DFT results

With PBEsol, we obtain for Zn6S2Se3Te in P3m1, no. 156 a cell parameter a of 3.972 angstrom, a unit-cell edge length c of 19.50 angstrom, a theoretical density of 5.116 g/cm3 and an avg. NN distance r_NN of 2.402 angstrom.
With PBE, we obtain for LuNi3Si7 in R-3c, no. 167 a cell parameter a of 7.468 angstrom and a unit-cell edge length c of 18.82 angstrom.